Calculated properties

Crystal, Case, Functional, Remark, Result
α-cristobalite SiO2(101) with 4.9 single silanols per nm², "recoil ejection of OH from the surface, kick along the outward normal to the group OH as a whole, which has 1 O-Si bond to the surface and whose O lies 0.18 Å below the highest atom, 1.63 nm² cell at 0 K, one trajectory after a recoil of 7.357 eV", r²SCAN molecular dynamics, -, greatest force pulling the OH back 4.60 eV/Å; rise of the OH at the greatest force 0.53 Å; angle of its flight from the normal (as the OH comes clear) 30 degrees; kinetic energy of its lateral motion (as the OH comes clear) 0.17 eV; kinetic energy of its rotation and vibration (as the OH comes clear) 0.00 eV; kinetic energy of the slab (as the OH comes clear) 0.27 eV
gaseous MnO3Cl, name: chlorotrioxomanganese, ωB97M-V//ωB97X-D3(BJ), not checked against measurements; spin-contaminated, anion vertical detachment energy 4.35 eV
"amorphous multicomponent oxide with In, Ga and Zn cations in a mole ratio of 2:1:1", "In atom (with a share of the trapped electrons; neighbours O at 2.17, 2.18 and 2.44 Å; H at 2.10 Å; nearest metal In at 3.03 Å; 1.89 Å from the defect) at an O vacancy holding one H (charge -1; as H on metal; the missing O was bonded to 2 In and 1 Ga; nearest metals In at 1.9 Å, Ga at 2.1 Å, In at 2.3 Å, Zn at 2.7 Å and Zn at 3.2 Å)", r²SCAN, "not checked against measurements; a learned potential made the glass; it may ionize in a larger cell; metals trap two of the electrons, and in HSE06 such forms are almost never as stable as charge +1; without the cell's charged background, about 0.2 eV higher per unit of positive charge; with the core hole its sign may differ", initial-state In 1s binding-energy shift (relative to its element's mean in the defect-free film) 0.43 eV; initial-state In 1s binding-energy shift (relative to the same atom without the defect) 0.14 eV
amorphous InGaZnO4 (cooled at 3 K/ps), "Zn atom (neighbours O at 2.02, 2.06, 2.07 and 2.12 Å; H at 1.72 Å; nearest metal Zn at 2.82 Å; 1.72 Å from the defect) at an O vacancy holding one H (charge +1; as H on metal; the missing O was bonded to 2 Ga and 1 Zn; nearest metals Ga at 1.8 Å, Ga at 2.0 Å, Zn at 2.7 Å, Zn at 2.9 Å and Zn at 3.2 Å)", HSE06 on r²SCAN geometries, such values missed their lab check; a learned potential made the glass, quadrupole coupling C_Q of ⁶⁷Zn 17.7 MHz; field-gradient asymmetry η 0.25
isolated neutral Rb–Rh atom pair, "lowest electronic state found, relative to the separate atoms", scalar-relativistic r²SCAN, not checked against measurements, interaction energy (0.7 Å apart) 815.8 eV; interaction energy (0.8 Å apart) 502.3 eV; interaction energy (0.9 Å apart) 306.9 eV; interaction energy (1 Å apart) 187.2 eV; interaction energy (1.1 Å apart) 115.5 eV; interaction energy (1.2 Å apart) 71.92 eV
Ti at the coincidence interface of Ru(0001) with Ti-terminated TiN(111), "substituting on the most compressed Ru site, one solute atom per 1.01 nm², matched at 16:13 surface cells, rotated by 13.9°, TiN strained by 0.3% and 0.3%", r²SCAN, "not checked against measurements; an idealized interface, with no sites tried inside the TiN", segregation energy from a substitutional site in bulk Ru (negative if bound) -0.08 eV
a-Al2O3 slab with 7.2 surface OH per nm², "reaction [C4H12NSi]* + Mo(PhEt)2 → [C4H12NSi]Mo(PhEt)* + PhEt (Mo(PhEt)2 = bis(ethylbenzene)molybdenum) at a full inhibitor layer of bis(dimethylamino)dimethylsilane (bound by SiMe2(NMe2)2 + H* → SiC4H12N* + C2H7N; 1.8 per nm²), 1.11 nm² cell", optB88-vdW//r²SCAN+rVV10, "not checked against measurements; from a constrained structure, not a true saddle; one patch of a glass that a learned potential made; the slab has a lower form", transition-state energy (relative to the separated reactants) 1.01 eV
decomposition of surface-bound CH2CHOH to surface-bound CH2COH and hydrogen adatom on Ir(111), -, harmonic transition-state theory on r²SCAN+rVV10//rev-vdW-DF2, the same calculation in rev-vdW-DF2 missed its lab check on barriers, "log10 of the forward rate constant in s⁻¹ (200 °C) 8.9; log10 of the forward rate constant in s⁻¹ (300 °C) 9.6; log10 of the forward rate constant in s⁻¹ (400 °C) 10.1; log10 of the backward rate constant in s⁻¹ (300 °C, per site at unit coverages) 4.3; log10 of the reaction probability per collision from the gas (300 °C) 0.0"
"amorphous multicomponent oxide with In, Ga and Zn cations in a mole ratio of 1:1:2", "O atom (bonded to 4 In; 3.52 Å from the defect) at an O vacancy holding one H (charge +1; as H on metal; the missing O was bonded to 2 In and 2 Zn; nearest metals Zn at 1.9 Å, In at 2.1 Å, In at 2.5 Å, Zn at 3.0 Å and Ga at 3.4 Å)", HSE06 on r²SCAN geometries, such values missed their lab check; a learned potential made the glass, quadrupole coupling C_Q of ¹⁷O -2.15 MHz
one-layer-thick 2D MoS2, "one impact of a neutral 5 eV H atom, incident along the normal, aimed at a point 0.1 Å from the highest Mo atom, on a line that passes 1.77 Å from S at the top and 1.80 Å from S at the top, slab at 0 K, depths below the host's highest atom, negative above it", r²SCAN molecular dynamics, "one trajectory, not a mean", depth of the projectile (at 0.3 fs) -2.41 Å; depth of the projectile (at 2.3 fs) -1.78 Å; depth of the projectile (at 4.4 fs) -1.15 Å; depth of the projectile (at 6.4 fs) -0.52 Å; depth of the projectile (at 8.6 fs) 0.11 Å; depth of the projectile (at 10.4 fs) 0.45 Å
"Si(OSiH3)2Cl–OSiH3 + H3O⁺(aq) (Si–O acid hydrolysis, SiO2 cluster model)", "3 further explicit waters, etchant at 1 mol/L, an alternative to the lowest path found, associative path", ωB97M-V/C-PCM//B3LYP-D4, "this method missed its lab check; a structure keeps a stray imaginary mode; probably too high, as the hydronium must stay beside the bond", Gibbs energy barrier at 25 °C (largest rise from the reactants or any minimum reached first) 131.0 kJ/mol
SnO2 (P42/mnm) doped on the O site at an atomic ratio F/(F+O) of 2.08% (1.1×10²¹ cm⁻³), "periodic array of neutral dopants, at the undoped r2SCAN lattice, no spin-orbit coupling", HSE06 on r²SCAN geometries, not checked against measurements, "dopant scattering potential for electrons (rms matrix element times cell volume, between states 0.65 Å⁻¹ apart and 1.50 eV from the band edge) 38 eV Å³"